r2SCAN run on amorphous In-Ga mixed oxide with a molar In-to-Ga ratio of 1:2, O atom (bonded to 3 Ga; to 1 In and 3 Ga without the defect; 3.83 Å from the defect) at interstitial H (charge -1; as a hydroxyl; nearest metals Ga at 2.5 Å, In at 2.7 Å, Ga at 3.1 Å, In at 3.2 Å and Ga at 3.2 Å) (remark: not checked against measurements; a learned potential made the glass; the structure isn't a minimum in HSE06; metals trap two of the electrons, and in HSE06 such forms are almost never as stable as charge +1; includes a lasting rearrangement of the glass; without the cell's charged background, about 0.2 eV higher per unit of positive charge; with the core hole its sign may differ) finished: initial-state chemical shift of the O 1s binding energy from its mean in the defect-free film = 0.32 eV, initial-state chemical shift of the O 1s XPS binding energy from the same atom's defect-free value = 0.06 eV
PBEsol run on ZrO2:Ga (Pca2₁, 12.5% cation-site substitution, 3.12% of O sites vacant for charge balance), (111) film at 0% biaxial strain, one quasi-random Zr28Ga4O62 cell (remark: not checked against measurements; the polar phase is strongly distorted) finished: mean static dielectric constant at fixed strain = 32.7, low-frequency dielectric constant along the growth direction at constant strain = 38.2, mean high-frequency relative permittivity = 5.31, long-axis (a) static dielectric constant, strain-clamped = 21.7, clamped static relative permittivity along b = 31.5, static dielectric constant along the polar c axis at fixed strain = 44.8